According to r²SCAN, Sr2Au3Zn4In (P-4m2) has a shear modulus of 20.5 GPa, a Young's modulus of 55.9 GPa, a Poisson ratio of 0.36, a density of 8.77 g/cm³, a hydrostatic bulk modulus of 67.5 GPa and a universal anisotropy index of 0.32.

According to r²SCAN, Cs1 F6 Hf1 Na1 (P-31c) has a shear modulus of 8.0 GPa, a Young's modulus of 21.4 GPa, a Poisson ratio of 0.33, a density of 3.99 g/cm³, a hydrostatic bulk modulus of 20.0 GPa and a universal anisotropy index of 1.4.

At the r²SCAN level, Ba9 O24 Si6 Y2 (R-3) shows a shear modulus of 47.8 GPa, a Young's modulus of 120 GPa, a Poisson ratio of 0.25, a density of 5.05 g/cm³, a hydrostatic bulk modulus of 80.3 GPa and a universal anisotropy index of 0.21.

According to r²SCAN, Ba2 H6 Na1 Tc1 (Fm-3m) has a shear modulus of 31.5 GPa, a Young's modulus of 78.8 GPa, a Poisson ratio of 0.25, a density of 4.90 g/cm³, a hydrostatic bulk modulus of 52.8 GPa and a universal anisotropy index of 0.08.